Simulation summary

## Na2PtS2 [Immm, No. 71], (010)-oriented surface, 16.5 Å thick film
rev-vdW-DF2 results
work function φ: 4.81 eV

## Ag2Ca2Ge2La, (11-20)-oriented slab, ≈11-Å-thick layer with the outermost Ag substituted by Au, indices in the ordered crystal's lattice basis
r2SCAN results
work function φ: 3.26 eV

## L12 MnPt3 [Pm-3m], (311) surface, 7.0 Å film
HSE06 results
work function φ: 4.95 eV

## Rb2MnI6 [Fm-3m], (111) surface, 19.2 Å film
PBEsol results
work function φ: 5.28 eV